DFT results

- tetragonal Rb2PdBr5 (space group I4/mmm): HSEsol net spin moment 0.00 Bohr magnetons per atom
- hexagonal BaPdSb (space group P63/mmc): r2SCAN meta-GGA mass per unit volume 6.69 g/cm3, E_coh per atom 3.93 eV atom⁻¹, total density of states (TDOS) at EF 0.67 per eV per atom
- HgS (space group Pnma): r2SCAN+rVV10 net spin moment 0.00 Bohr magnetons per atom
- tetragonal NbOS (space group P4/nmm): r2SCAN+rVV10 formation energy -1.78 eV atom⁻¹
- monoclinic Cr3VO7(OH) (space group Pm): r2SCAN meta-GGA site magnetic moment (max.) 2.20 μ_B, magnetic polarization J 0.79 T, Fermi-level spin polarization magnitude 100 %, FM stabilisation energy against the most favourable competing order 34 meV per magnetic atom
- KFe2O4 (space group I-4): r2SCAN+U formation energy -1.52 eV atom⁻¹
- La2PI (space group P63/mmc): r2SCAN+rVV10 net spin moment 0.00 Bohr magnetons per atom
- tetragonal CaCo2Ni2B4 (space group P42mc), spin polarisation off: r2SCAN meta-GGA formation energy -0.30 eV atom⁻¹
- orthorhombic Cs3SbS4 (space group Cmc21): r2SCAN+rVV10 mass per unit volume 3.70 g/cm3, energy above the convex hull of competing phases 33 meV/atom, E_coh per atom 3.28 eV atom⁻¹
- Fe6Co2C (space group I4/mmm): r2SCAN meta-GGA formation energy 0.03 eV atom⁻¹
- tetragonal Li5SmPb2 (space group I41/amd): r2SCAN meta-GGA (remark: 4f moments left out) net spin moment 0.00 Bohr magnetons per atom
- monoclinic ordered K0.5Li0.5PO3 (space group C2): G0W0@r2SCAN computed smallest vertical QP gap minus fundamental QP gap (G₀W₀ without e–h interaction) 0.16 eV
- orthorhombic KCuS2 (space group Cmcm), spin polarisation off: r2SCAN meta-GGA computed Eg 0.78 eV
- orthorhombic BaGa2 (space group Imma): r2SCAN meta-GGA mass per unit volume 5.93 g/cm3, E_coh per atom 3.11 eV atom⁻¹, total density of states (TDOS) at EF 0.15 per eV per atom
- BaGdMnAsTe2 (space group Cmcm): r2SCAN meta-GGA mass per unit volume 6.09 g/cm3, E_coh per atom 4.26 eV atom⁻¹
- cubic Cs2NaI (space group Fm-3m): r2SCAN+rVV10 mass per unit volume 3.09 g/cm3, energy above the convex hull of competing phases 158 meV/atom, E_coh per atom 1.78 eV atom⁻¹